When Ti₄C₂SbTe (P6̄m2) is calculated with DFT-r2SCAN, the average volume per atom is 15.0 A^3/atom.
We ran DFT-r2SCAN on In₆P₂As₃Sb (Pmm2) and found that its average volume per atom is 28.6 A^3/atom.